[HSE06+D3(BJ)] Nb1 Se4 Zr1 (#10): enthalpy of formation = -1.19 eV per atom
[GGA-PBEsol] K1 P2 Rh2 (#139): ρλ along the c-axis = 173.7 10⁻¹⁶ Ω m²
[GGA-PBEsol] C2 Si1 Ti1 (#160): cell volume per atom = 11.6 Å³/atom
[rev-vdW-DF2] Au1 Ga3 Ni4 (#123): N(E) within ~0.2 eV of E_F = 0.561 states/eV per atom
[TASK] LaSc5O9 (Cm): calculated band-gap energy = 4.35 eV
[vdW-DF-cx] In2 O6 Ti1 Zn1 (#146), -4.5% uniaxial strain along [0001]: calculated band-gap energy = 2.16 eV
[SevenNet-l3i5 (machine-learned potential)] Cu5 Rh1 (#123): cell volume per atom = 12.4 Å³/atom
[LDA] As2 S2 Se1 (#166): polycrystalline shear modulus in the Voigt-Reuss-Hill approximation = 33.86 GPa, VRH Young's modulus = 82.31 GPa, stiffness matrix element C11 = 133.0 GPa, stiffness matrix element C12 = 37.24 GPa, stiffness matrix element C13 = 25.94 GPa
[r²SCAN] Al2 Ga1 In2 Sb5 (#119): softest optical mode frequency at q = 0 (negative if unstable) = 38.86 cm⁻¹
[GGA-PBEsol] TaNbGe (Fmmm), +1% uniaxial strain along [001]: cell volume per atom = 16.6 Å³/atom
[r²SCAN] Mg1 Nb1 Ni2 (#123): enthalpy of formation = -0.11 eV per atom
[HSE06+BSE] Cu2 La1 O4 Y1 (#187), 2 + 2 superlattice (remark: doubtful): lowest direct exciton binding energy = 0.955 eV, energy of the lowest optically active exciton = 3.304 eV, BSE refractive index at 589 nm = 2.327
[r²SCAN] Pb2 S3 Te1 Zn2 (#6): enthalpy of formation = -0.67 eV per atom
[PET-OMat-S (machine-learned potential)] Cu2 Ga2 La1 (#139): enthalpy of formation = -0.44 eV per atom
[TM] A15 V3Pt (#223), -0.75% uniaxial strain along [110]: N(E) within ~0.2 eV of E_F = 1.422 states/eV per atom
[GGA-PBEsol] Ba3 O9 Sr1 Ta2 (#164), +2.4% biaxial strain in the (10-10) plane: softest optical mode frequency at q = 0 (negative if unstable) = -104.4 cm⁻¹